Computed values

* Ba<sub>2</sub>Ga<sub>3</sub>Si [Fmmm, #69], Ge<sub>Si</sub>, 1/4 substitution: r2SCAN meta-GGA cell parameter a 8.692 Å, unit-cell edge length b 10.27 Å, unit-cell parameter c 15.04 Å, doped-site bond distance d<sub>avg</sub>, averaged over the 3 nearest neighbours 2.541 Å, relative change in volume per atom 0.408 %
* GeClBr [Pmn2<sub>1</sub>, #31], Sb<sub>Ge</sub>, 1/8 substitution: r²SCAN+rVV10 cell parameter a 3.768 Å, unit-cell edge length b 6.704 Å, unit-cell parameter c 7.065 Å, doped-site bond distance d<sub>avg</sub>, averaged over the 6 nearest neighbours 2.971 Å, relative change in volume per atom 2.280 %